First-principles data

| compound | case | method | remark | result |
|---|---|---|---|---|
| amorphous HfO2 with 6.7 OH per 100 Å² of surface | reaction Hf(NMe2)4 → HfC8H24N4(H)* (in which the surface's O-H bond parts, with what it took from the surface in brackets; Hf(NMe2)4 = tetrakis(dimethylamido)hafnium) at a full inhibitor layer of ethanol (bound by EtOH + OH* → C2H5O* + H2O; 5.9 per nm²), 1.19 nm² cell, gas at 10 Pa | transition-state theory on ωB97M-V//r2SCAN+rVV10 | not checked against measurements; one patch of a glass that a learned potential made; with estimated vibrations | base-10 logarithm of the unimolecular rate constant from the adsorbed state in s⁻¹ at 250 °C -12.6 |
| gas-phase dissociation InH2(NEtMe) → InH2 + NEtMe | - | B2GP-PLYP-D3(BJ)//ωB97X-D3(BJ) | not checked against measurements | BDE at 0 K 2.75 eV |
| Si-site S at the coincidence heterointerface of CoSi2(111) and cubic (3C) SiC(111) with both surfaces terminated by Si | substituting for Si 1.0 Å from the interface plane, one solute atom per 1.10 nm², matched at 9:13 surface cells, rotated by 13.9°, SiC strained by 1.5% and 1.5% | r2SCAN meta-GGA | not checked against measurements; an idealized interface, with no sites tried inside the SiC | solute segregation energy, referenced to a substitutional site in bulk CoSi2 (negative values favour segregation) -1.17 eV |
| Si0.5Ge0.5(100)-(2×1), with one F on each dimer atom | etch step (*Ge)2(*GeF)SiF + HF(g) → (*Ge)(*GeF)SiF2 + *GeH (HF breaking the Si-Ge back bond), at the Si that starts bonded to F at 1.59, Ge at 2.38, Ge at 2.38 and Ge at 2.46 Å, whose 2.38 Å bond breaks, 1.22 nm² cell | r2SCAN+rVV10 | this method missed its lab check on barriers; one random arrangement of the alloy | E_a (from the adsorbed state) 1.54 eV; transition-state energy relative to the separated reactants 0.95 eV; E_a (reverse) 1.74 eV |